Calculated properties

r²SCAN+U run on Ag2Mn3(P2O7)2 in P-1 finished: mean atoms-in-molecules (AIM) charge on Ag = 0.72 e, mean atoms-in-molecules (AIM) charge on Mn = 1.62 e, mean atoms-in-molecules (AIM) charge on P = 3.88 e, mean atoms-in-molecules (AIM) charge on O = -1.56 e
r²SCAN run on InCuHf4 in P4/mmm, #123 finished: mean atoms-in-molecules (AIM) charge on Hf = 0.53 e, mean atoms-in-molecules (AIM) charge on Cu = -1.26 e, mean atoms-in-molecules (AIM) charge on In = -0.86 e
r²SCAN run on CaNi3ZnC in P6/mmm finished: mean atoms-in-molecules (AIM) charge on Ca = 1.34 e, mean atoms-in-molecules (AIM) charge on Ni = -0.08 e, mean atoms-in-molecules (AIM) charge on Zn = -0.10 e, mean atoms-in-molecules (AIM) charge on C = -1.01 e
r²SCAN+rVV10 run on C18H10F8 in P-1 finished: mean atoms-in-molecules (AIM) charge on C = 0.26 e, mean atoms-in-molecules (AIM) charge on H = 0.08 e, mean atoms-in-molecules (AIM) charge on F = -0.68 e
r²SCAN run on In3ZnPt12 in P4/mmm, #123 finished: mean atoms-in-molecules (AIM) charge on Pt = -0.36 e, mean atoms-in-molecules (AIM) charge on Zn = 0.81 e, mean atoms-in-molecules (AIM) charge on In = 1.15 e
r²SCAN run on ZnNi3 in Cmmm, #65 finished: mean atoms-in-molecules (AIM) charge on Ni = -0.09 e, mean atoms-in-molecules (AIM) charge on Zn = 0.28 e
r²SCAN+rVV10 run on C2H6N4O in P21/c, #14 finished: mean atoms-in-molecules (AIM) charge on C = 1.86 e, mean atoms-in-molecules (AIM) charge on H = 0.50 e, mean atoms-in-molecules (AIM) charge on O = -1.29 e, mean atoms-in-molecules (AIM) charge on N = -1.35 e
r²SCAN+rVV10 run on C17H17ClN2O2 in Pc, #7 finished: mean atoms-in-molecules (AIM) charge on C = 0.16 e, mean atoms-in-molecules (AIM) charge on H = 0.09 e, mean atoms-in-molecules (AIM) charge on O = -0.98 e, mean atoms-in-molecules (AIM) charge on N = -0.99 e, mean atoms-in-molecules (AIM) charge on Cl = -0.27 e